The reaction MoO2(acac)2 → MoO(acac)2* + O* (MoO2(acac)2 = bis(acetylacetonato)dioxomolybdenum) at a full inhibitor layer of butanethiol (bound by BuSH → C4H9S* + ½ H2; 6.1 per nm²), less one molecule per cell, on clean W(110) (1.48 nm² supercell) was studied in r2SCAN+rVV10 (remark: the inhibitors move aside, over an unknown barrier; the reference layer relaxed to a lower form), where its reacting Mo-O distance at the transition state equals 2.55 Å and its reacting O-W distance at the transition state equals 1.99 Å.
The reaction Mo(CO)6 → Mo(CO)5* + CO at a full inhibitor layer of trimethoxy(phenyl)silane (bound by SiPh(OMe)3 + H* → SiC8H11O2* + CH4O; 1.8 per nm²) on a-Al2O3 slab with 7.2 surface OH per nm² (1.11 nm² supercell) was studied in r2SCAN+rVV10 (remark: one patch of a glass that a learned potential made; the slab has a lower form), where its reacting Mo-O distance at the transition state equals 2.68 Å and its reacting Mo-C distance at the transition state equals 2.96 Å.
Within r2SCAN+rVV10, the reaction [CH3O]* + Mo(cht)(CO)3 → [CH3O]Mo(cht)(CO)2* + CO (Mo(cht)(CO)3 = tricarbonyl(cycloheptatriene)molybdenum) at a full inhibitor layer of trimethoxy(propyl)silane (bound by Si(nPr)(OMe)3 → SiC5H13O2* + CH3O*; 1.7 per nm²), less one molecule per cell, on bare TiN(100) (1.78 nm² cell) (remark: a spectator ligand has slipped on or left its metal; an unconfirmed saddle) is found to have a reacting Mo-O distance at the transition state of 3.11 Å and a reacting Mo-C distance at the transition state of 2.37 Å.
Within r2SCAN+rVV10, the reaction MoO2Cl2 → MoOCl2* + O* at a full inhibitor layer of hexanethiol (bound by HexSH → C6H13S* + ½ H2; 5.9 per nm²), less one molecule per cell, on clean Mo(110) (1.54 nm² supercell) (remark: the inhibitors move aside, over an unknown barrier; the reference layer relaxed to a lower form) is found to have a transition-state Mo-O distance of the reacting pairs, shorter of the two of 2.04 Å and a TS Mo···O distance, longer reacting contact of 2.29 Å.
Within r2SCAN+rVV10, the reaction MoO2Cl2 → MoOCl2* + O* at a full inhibitor layer of aniline (bound by aniline → C6H6N* + ½ H2; 3.0 per nm²) on bare Rh(111) (0.99 nm² cell) (remark: an unconfirmed saddle; r2SCAN+rVV10's magnetism here may be an artefact) is found to have a reacting Mo-O distance at the transition state of 1.99 Å and a reacting O-Rh distance at the transition state of 2.29 Å.
The reaction Mo(CO)6 → Mo(CO)5* + CO at a full inhibitor layer of octylphosphonic acid (bound by OctPO3H2 + OH* → PC8H18O3* + H2O; 4.1 per nm²), less one molecule per cell, on a-SiO2 slab with 4.1 surface OH per nm² (1.45 nm² supercell) was studied in r2SCAN+rVV10 (remark: an unconfirmed saddle; one patch of a glass that a learned potential made; the reference layer relaxed to a lower form; the slab has a lower form), where its reacting Mo-O distance at the transition state equals 2.89 Å and its reacting Mo-C distance at the transition state equals 3.04 Å.
Within r2SCAN+rVV10, the reaction MoCl5 → MoCl4* + Cl* at a full inhibitor layer of bis(dimethylamino)dimethylsilane (bound by SiMe2(NMe2)2 + H* → SiC4H12N* + C2H7N; 2.0 per nm²) on amorphous MoO3 with 4.1 OH per nm² (a model of molybdenum's native oxide) (1.46 nm² cell) (remark: an unconfirmed saddle; one patch of a glass that a learned potential made) is found to have a transition-state Mo-O distance of the reacting pairs, shorter of the two of 1.79 Å, a TS Mo···O distance, longer reacting contact of 2.01 Å, a transition-state Cl-Mo distance of the reacting pairs, shorter of the two of 2.46 Å and a TS Cl···Mo distance, longer reacting contact of 3.11 Å.